{"compound": "orthorhombic vanadium tin oxide (VSnO4)", "space_group": "Cmmm", "method": "DFT-HSE06", "calculated energy band gap [eV]": 2.74}
{"compound": "Sr4MgTe5", "space_group": "R-3m", "method": "rev-vdW-DF2", "remark": "doubtful: it includes the strain energy of another functional's geometry", "formation energy per atom [eV per atom]": -1.58}
{"compound": "tetragonal tungsten vanadium silicide (WVSi4)", "space_group": "P4/nmm", "method": "DFT-r2SCAN", "electrical resistivity at 300 K [μΩ-cm]": 18.4}
{"compound": "MgLa2SiO6", "space_group": "I4/m", "system": "+2.4% biaxial strain in the (001) plane, other dimensions held", "method": "DFT-r2SCAN", "static dielectric constant ε0": 32.0}